Calculated properties

According to RPBE//rev-vdW-DF2, CH3CC on tetragonal MoSi2(112) with Si termination (remark: the same calculation in rev-vdW-DF2 missed its lab check; the surface itself rearranges) has an E_f (vs. CH4(g), H2(g)) of 3.90 eV. According to rev-vdW-DF2, C absorbed interstitially just under the (110) surface of Nb (energetically most favourable site up to 2.15 Å into the slab, at 1.6 C atoms per square nanometre) (remark: this method missed its lab check on pure metals) has a carbon absorption energy from CH4 gas with release of 2 H2 to the gas phase (positive = endothermic) of 0.24 eV and an energy with respect to surface-adsorbed C of -0.09 eV. At the transition-state theory on optB88-vdW//r²SCAN+rVV10 level, bis(ethylcyclopentadienyl)ruthenium adsorbed on a full inhibitor layer of acetylacetone (enol) (bound by Hacac + OH* → C5H7O2* + H2O; 3.3 per nm²) on non-crystalline HfO2 with 6.7 surface OH groups per square nanometer (lateral cell area: 1.19 nm²) (remark: not checked against measurements; crowded by its periodic images; one patch of a glass that a learned potential made; with estimated vibrations) shows an activation energy of non-dissociative desorption at 250 °C (Arrhenius) of 0.94 eV, a log10(k_des/s⁻¹) for molecular desorption at 150 °C of 7.0, a log10(k_des/s⁻¹) for molecular desorption at 250 °C of 9.2 and a log10(k_des/s⁻¹) for molecular desorption at 350 °C of 10.6. According to DFT-r2SCAN, a Zn atom (bonded to 4 O; to 5 O without the defect; 3.69 Å from the defect) at interstitial H (charge +1; as a hydroxyl; nearest metals Zn at 2.4 Å, In at 2.6 Å, In at 2.7 Å, Ga at 2.9 Å and In at 3.4 Å) in a-InGaZnO4 at a low density of 5.53 g/cm³ (remark: not checked against measurements; a learned potential made the glass; includes a lasting rearrangement of the glass; without the cell's charged background, about 0.2 eV higher per unit of positive charge; with the core hole its sign may differ) has a Zn 1s XPS binding energy shift (initial-state approximation) referenced to the mean of all Zn sites in the defect-free film of 0.00 eV and an initial-state Zn 1s core-level binding energy shift relative to the same atom in the defect-free structure of 0.11 eV. At the r²SCAN + a Boltzmann size-effect model level, Pd2In3 in P-3m1 ((11-20) top surface, current in that plane and perpendicular to [0001], single crystal with fully diffuse surfaces) (remark: not checked against measurements; its bulk resistivity comes from a calculation that missed its lab check) shows a 295 K resistivity of a square nanowire, 5 nm × 5 nm cross-section of 28.5 uOhm cm, a 295 K resistivity of a square nanowire, 10 nm × 10 nm cross-section of 18.2 uOhm cm and a 295 K resistivity of a square nanowire, 20 nm × 20 nm cross-section of 12.8 uOhm cm. According to DFT-r2SCAN, a freestanding nanowire (growth direction [111], diameter 0.57 nm) of Ir (iridium) in Fm-3m, #225 (12 atoms/cell) has a fraction of bulk bonds broken in the ideal cut (bond cutoff 3.27 Å) of 46 % and a proportion of under-coordinated atoms in the unrelaxed, as-cut geometry of 100 %. According to RPBE on rescaled r²SCAN geometries, F bound to the Ti vacancy in TiSi2 (titanium disilicide) in Fddd, #70 (F coordination: 1 Si + 1 Ti, vacancy E_f included, F ref.: HF with H2 evolved, Ti ref.: pure element) (remark: not checked against measurements) has a heat of solution without zero-point correction of 5.06 eV and a solution energy with zero-point vibrational energy (ZPVE) evaluated at the r2SCAN level of 5.00 eV. According to DFT-PBEsol, rutile TiO2 with 2 Ti replaced by Al and 1 oxygen vacancy in a supercell of 16 formula units ((110) film, biaxial strain η = 0%, minimum-energy configuration among those sampled, Cm space group, ideal rutile coordinates with a ≤ b, single domain, strain-clamped, at 0 K) (remark: the same calculation in r2SCAN+rVV10 missed its lab check; functionals disagree on whether it's polar; for one orientation of the dopants; the cell is polar, so this may be a frozen ferroelectric's response; r2SCAN+rVV10 missed a lab check of how strain shifts anatase's soft mode; undoped rutile TiO2 comes out much too soft) has a P_ind normal to the film (E = 1 MV/cm, softer sense) of 11.67 μC cm⁻² and an out-of-plane energy storage density at 1 MV/cm (softer polarity) of 5.14 J/cm³. At the DFT-r2SCAN level, the 108 O atoms in amorphous InGaO_x (In/Ga = 1/5) (melt-quench model no. 1, without defects) (remark: not checked against measurements; a learned potential made the glass) shows a std dev of initial-state ΔBE(O 1s) over atomic sites of 0.36 eV, a min. O 1s ΔEB (initial state, vs. mean) of -0.89 eV and a maximum initial-state O 1s CLS (site BE minus the atoms' mean BE) of 0.76 eV. At the r²SCAN+rVV10 level, a free-standing ZrO2 slab (parent phase: monoclinic P21/c, orientation: (-111), cation layers: 5) (adsorbate density 6 H2O/44 Å² on each face) (remark: this method missed its lab check) shows a γ_surf (mean of both faces, relative to the crystal and free H2O at 0 K) of -0.9 J m⁻² and a ΔE per adsorbed H2O with respect to the clean film (negative when adsorption is favored) of -1.054 eV. According to HSE06-D3(BJ)//r²SCAN+rVV10, the reaction N-H* + HfCp2Cl2 → N-Hf(C5H5)2Cl* + HCl (HfCp2Cl2 = dichlorobis(cyclopentadienyl)hafnium) on a-Si3N4 with 4.3 NH2/nm² and 4.3 NH/nm² (lateral cell area: 1.16 nm²) (remark: r2SCAN+rVV10 missed its lab check on barriers; its edge-sharing tetrahedra may be unusually reactive; one patch of a glass that a learned potential made; the slab has a lower form) has a ΔE‡ relative to the separated reactants of -0.20 eV. According to ωB97M-V//ωB97X-D3(BJ), the gas-phase dissociative electron attachment e⁻ + Ru(allyl)I(CO) → RuI(CO)⁻ + allyl (remark: not checked against measurements) has a 0 K thermochemical threshold energy of 0.58 eV. At the HSE06 on r²SCAN geometries level, interstitial Al in amorphous TiSi2O6 (in charge state +3, EF = (E_VBM + E_CBM)/2, averaged over the most favourable site per cell) (remark: not checked against measurements; a learned potential made the glass) shows a formation energy with μ_Al set to the energy of an isolated Al atom of -6.59 eV. According to r²SCAN+rVV10, the reaction [C2H5O]* + Hf(OtBu)4 → OtBu* + [C2H5O]Hf(OtBu)3 (Hf(OtBu)4 = tetrakis(tert-butoxo)hafnium) at a full inhibitor layer of ethanol (bound by EtOH → C2H5O* + ½ H2; 5.7 per nm²), less one molecule per cell, on clean (0001) facet of Ru (lateral cell area: 1.57 nm²) (remark: an unconfirmed saddle) has a smaller reactive Hf-O separation at the transition state of 1.98 Å, a max of the two reacting Hf-O distances at the TS of 2.95 Å and a length of the reacting O–Ru bond in the transition-state structure of 2.50 Å. At the HSE06 on r²SCAN geometries level, an O atom (bonded to 2 In and 1 Ga; to 2 In, 1 Ga and 1 Zn without the defect; 2.51 Å from the defect) at an O vacancy (charge +2; the missing O was bonded to 1 Ga and 2 Zn; nearest metals Zn at 2.4 Å, Ga at 2.5 Å, Zn at 2.7 Å, Zn at 3.0 Å and Zn at 3.4 Å) in amorphous phase of In-Ga-Zn-O with 5:1:3 cation stoichiometry (remark: such values missed their lab check; a learned potential made the glass; includes a lasting rearrangement of the glass; the sign means little, as η is near 1) shows a ¹⁷O quadrupole coupling C_Q (eQV_zz/h) of 4.65 MHz. At the LAK on r²SCAN geometries level, an O atom (neighbours Ga at 1.83 Å (which has 5 O), Ga at 1.83 Å (3 O), Zn at 1.97 Å (3 O); 2.46 Å from the defect) at an O vacancy holding two H (charge +1; as two H on metals; the missing O was bonded to 2 Ga and 1 Zn; nearest metals Zn at 1.8 Å, Ga at 1.9 Å, Ga at 2.2 Å, Ga at 3.0 Å and Ga at 3.3 Å) in amorphous GaZnO_x (Ga/Zn = 2/1) (remark: a learned potential made the glass; the structure isn't a minimum in HSE06; this form is never the stable one in HSE06) shows a Ns↑ − Ns↓ in the atom's PAW sphere of 0.003 electrons and a p-orbital spin population in the atom's PAW sphere of 0.044 electrons. At the HSE06-D3(BJ)//r²SCAN+rVV10 level, the reaction Hf* + 4 F* + 2 HCl(g) → Hf vacancy + HfF2Cl2(g) + 2 HF(g) at a top Hf atom (originally bonded to already come out onto the surface, 6.3 Å from its site, and has 6 F) on HfO2(-111) (monoclinic, fluorinated surface, 18.3 F/nm²) (1.31 nm² supercell with the surface rebuilt) (remark: r2SCAN+rVV10 missed its lab check on which materials etch; the surface has many rebuilt forms, and lower ones may exist; the surface is metastable, as it has a lower form) shows an overall reaction energy, normalized per atom removed of 2.89 eV. According to rev-vdW-DF2//r²SCAN+rVV10, tetrakis(dimethylamido)molybdenum adsorbed on a full inhibitor layer of (dimethylamino)trimethylsilane (bound by SiMe3(NMe2) + H* → SiC3H9* + C2H7N; 2.8 per nm²), less one molecule per cell, on non-crystalline SiO2 with 4.1 surface OH groups per square nanometer (lateral cell area: 1.45 nm²) (remark: not checked against measurements; one patch of a glass that a learned potential made; the slab has a lower form) has an adsorption energy for molecular (undissociated) adsorption, negative if favorable of -0.55 eV. According to r²SCAN+rVV10, the reaction MoOF4 → MoOF3* + F* on amorphous MoO3 with 4.1 OH per nm² (a model of molybdenum's native oxide) (1.46 nm² cell) (remark: this method missed its lab check on barriers; from a constrained structure, not a true saddle; one patch of a glass that a learned potential made) has an energy barrier with respect to the adsorbed state of 1.21 eV and a ΔE‡ relative to the separated reactants of 0.15 eV. According to ωB97M-V//ωB97X-D3(BJ), gaseous SnH2(tBu) (name: (tert-butyl)dihydridotin) has a Sn 5p character of the vertically ionized orbital of 68 %, a Sn 5s character of the vertically ionized orbital of 10 %, a C 2p character of the vertically ionized orbital of 10 %, a H 1s character of the vertically ionized orbital of 9 % and an rms radius of the hole orbital for vertical ionization of 1.9 Å. At the TASK on r²SCAN geometries level, the F-43m SiGe host with indium incorporated at 3.12% of the germanium lattice positions (7.3×10²⁰ cm⁻³) (ordered alloy, neutral dopants in a periodic supercell, undoped r2SCAN lattice parameters, without SOC) (remark: not checked against measurements) shows a free-hole-to-acceptor ratio p/NA of 1. At the DD-RSH-CAM level, In on C's site in 4H-SiC in P63mc (on the 2b site with 4 Si neighbours at a mean 1.88 Å) (remark: this method missed its lab check) shows a maximum stable charge state, q_max of 4 e and a lowest stable defect charge state of -1 e. According to binary-encounter-Bethe (BEB) theory on Hartree-Fock orbitals with an ωB97M-V threshold, gaseous ReO3F (name: fluorotrioxorhenium) (remark: not checked against measurements; Hartree-Fock's electronic state may differ from DFT's) has a maximum of the total ionization cross section σ_ion(E) for electron collisions of 7.89 Å² and an incident electron energy at maximum ionization cross section of 109 eV. At the DFT-PBEsol level, Hf-doped wurtzite Zn0.67Mg0.33O with Hf on 2.08% of cation sites and charge-compensating vacancies on 2.08% of cation sites (fully relaxed Zn30Mg16HfO48 supercell, one special quasi-random structure) (remark: not checked against measurements) shows a thickness-mode electromechanical coupling coefficient kt² of 18.8 %. According to LAK on r²SCAN geometries, an O atom (bonded to 2 In, 1 Ga and 1 Zn; 3.10 Å from the defect) at an O vacancy holding two H (charge 0; as two H on metals; the missing O was bonded to 3 In; nearest metals In at 2.1 Å, In at 2.1 Å, In at 2.1 Å, Ga at 3.2 Å and Zn at 3.7 Å) in amorphous phase of In-Ga-Zn-O with 1:2:1 cation stoichiometry (remark: such values missed their lab check; a learned potential made the glass) has a ¹⁷O quadrupole coupling C_Q (eQV_zz/h) of 1.89 MHz. According to scalar-relativistic MP2, a two-atom system of uncharged Ca and Zr in free space (lowest state identified, spin-unrestricted SCF) (remark: less sure, as one determinant describes the pair poorly; unlike r2SCAN's) has a 2M_S at R = 2.2 Å of 0.00. At the CCSD(T)//ωB97X-D3(BJ) level, the gas-phase dissociative ionization e⁻ + GeMe3I → GeMe2I + CH3⁺ + 2 e⁻ (remark: not checked against measurements) shows a 0 K thermochemical threshold energy of 13.19 eV. At the harmonic transition-state theory on rev-vdW-DF2 level, the reaction CHCN* → CH* + CN* on Co(0001) (remark: this method missed its lab check on barriers) shows a log10 of the forward rate coefficient in s⁻¹ at 200 °C of 6.1, a log10 of the forward rate coefficient in s⁻¹ at 300 °C of 7.2, a log10 of the forward rate coefficient in s⁻¹ at 400 °C of 8.0 and a log10(k_rev/s⁻¹) at 300 °C, per site at unit coverages of 4.1. At the optB88-vdW//rev-vdW-DF2 level, C2H4(ads) → 2 CH2(ads) on Mo3Si(110) with Si termination (remark: not checked against measurements) shows a ΔE_rxn (species adsorbed separately) of 0.20 eV. At the ωB97M-V/SMD//B3LYP-D4 level, the third transition state in the aqueous cleavage of the Si-N bond of Si(OH)3-NHSiH3 (a cluster model of silicon nitride) by NH3 (3 further explicit waters, etchant at 1 mol/L, associative path; at this point: Si-N forms) shows a Wiberg bond index of the Si–N bond to the leaving group of 0.43, an intrinsic atomic orbital partial charge on the central silicon atom of 1.83 e, a net atomic charge of the leaving N from IAO population analysis of -0.93 e and a Wiberg bond index (WBI) for the incipient Si–N bond of 0.12. At the RPBE ΔSCF on r²SCAN+rVV10 geometries level, an O atom (bonded to C and Si, and to Si of the surface) of intact adsorbed SiMe3(OMe) on NiSi(010) (clean surface, Pnma indexing, b = shortest axis) (at a coverage of 0.89/nm²) (remark: its lab check passed, but had no case like this; the thin slab distorts; the surface is metastable, as it has a lower form) shows an O 1s binding energy (referenced to the Fermi level, calibrated to one measured line) of 533.75 eV. At the DD-PBE0 on HSE06 geometries level, the N-N pair (N(O)–N(O)) in β-gallia in C2/m, #12 (charge +1, spin 1/2, on the O site with 3 Ga at a mean 1.87 Å and the O site with 3 Ga at a mean 1.87 Å, about C2h symmetry, nucleus: Ga with 6 O at 1.93 to 2.08 Å, 3.74 Å from the atom with the most spin, mean of 4 alike) (remark: this charge is never the stable one; the isotropic part lacks core polarization) shows a ⁶⁹Ga isotropic hyperfine coupling of -4.27 MHz and a Ga-69 dipolar hyperfine constant A_dip (A∥ = A_iso + 2A_dip) of 0.38 MHz.